compound; space group; method; result
ZnMg2Ba; R3m, #160; MACE-MPA-0 (machine-learned potential); "G_H 13.22 GPa; Young's modulus E in the Hill approximation 33.44 GPa; C11 44.59 GPa; C12 16.07 GPa; C13 15.87 GPa; C33 31.16 GPa"
Zn3BeMg2Te6; P3m1, #156; PET-OMat-S (machine-learned potential); "G_H 17.69 GPa; Young's modulus E in the Hill approximation 46.19 GPa; C11 65.01 GPa; C12 26.77 GPa; C13 23.77 GPa; C33 79.05 GPa"
Cu2RbK3Sb2; Pm, #6; MACE-MPA-0 (machine-learned potential); "G_H 8.90 GPa; Young's modulus E in the Hill approximation 23.29 GPa; Poisson's ratio from the Hill-averaged bulk and shear moduli 0.309; aggregate compressional wave velocity V_P 3.026 km s⁻¹; isotropic aggregate V_S 1.593 km s⁻¹; θ_D from the mean sound velocity 163.8 K"
Sc2TiNb3Mo3Ga3; Cmm2; PET-OMAD-S (machine-learned potential); "G_H 58.55 GPa; Young's modulus E in the Hill approximation 153.5 GPa; max. Γ phonon freq. (computed cell) 271.7 cm-1; formation energy referenced to the P4mm phases of TiNbMoGa and ScNbMoGa 8.202 meV per atom; Poisson's ratio from the Hill-averaged bulk and shear moduli 0.310; aggregate compressional wave velocity V_P 5.287 km s⁻¹"